Relaxed structures from a DFT study of the recoil ejection of Cl from the surface of initially bare cubic TaN(100), then modified (N replaced by 3 Cl: 1.3 per nm²)

They can include metastable forms, forms that only their symmetry keeps from distorting, and reference structures, such as a clean host or a free molecule. Many lattices were held, and may come from another functional. Learned potentials proposed many of the starting structures, and made any amorphous part.

A slab (3 Cl, 31 N and 32 Ta atoms, net moment 3.9 μB), relaxed in r2SCAN with the first 32 atoms held:
66
Lattice="8.7743 0 0 0 8.7743 0 0 0 23" pbc="T T F"
N 0 0 2
Ta 2.194 0 2
N 4.387 0 2
Ta 6.581 0 2
Ta 0 2.194 2
N 2.194 2.194 2
Ta 4.387 2.194 2
N 6.581 2.194 2
N 0 4.387 2
Ta 2.194 4.387 2
N 4.387 4.387 2
Ta 6.581 4.387 2
Ta 0 6.581 2
N 2.194 6.581 2
Ta 4.387 6.581 2
N 6.581 6.581 2
Ta 0 0 4.194
N 2.194 0 4.194
Ta 4.387 0 4.194
N 6.581 0 4.194
N 0 2.194 4.194
Ta 2.194 2.194 4.194
N 4.387 2.194 4.194
Ta 6.581 2.194 4.194
Ta 0 4.387 4.194
N 2.194 4.387 4.194
Ta 4.387 4.387 4.194
N 6.581 4.387 4.194
N 0 6.581 4.194
Ta 2.194 6.581 4.194
N 4.387 6.581 4.194
Ta 6.581 6.581 4.194
Ta 6.753 0.1 6.411
Ta 4.268 2.028 6.411
N 6.474 2.246 6.437
N 4.498 4.218 6.424
Ta 2.296 4.466 6.392
N 6.58 6.621 6.364
N 2.195 6.687 6.428
N 0.182 8.639 6.353
N 4.579 8.614 6.41
Ta 2.358 0.099 6.524
N 2.098 2.3 6.465
N 0.106 4.253 6.453
Ta 4.368 6.45 6.547
Ta 8.702 2.065 6.551
Ta 6.694 4.382 6.572
Ta 0.017 6.471 6.554
Ta 8.745 0.044 8.409
Ta 6.477 6.562 8.42
N 4.4 2.182 8.543
N 2.281 4.324 8.543
Ta 4.441 4.455 8.489
Ta 2.197 6.605 8.521
Ta 4.337 8.757 8.475
N 6.563 0 8.621
Ta 8.768 4.472 8.563
Ta 2.133 2.083 8.694
Ta 6.672 2.267 8.684
N 0.034 2.289 8.802
N 2.138 8.716 8.815
N 6.588 4.441 8.857
N 4.341 6.599 8.928
Cl 0.731 5.923 10.539
Cl 6.494 2.085 11.052
Cl 2.349 2.245 11.052
